First-principles data

With r2SCAN meta-GGA, we obtain for rock-salt FNa (Fm-3m) a B0 of 55 GPa. In the lab, it shows a bulk modulus of 46.4 GPa (300 K, Birch equation fit, diamond anvil X-ray diffraction).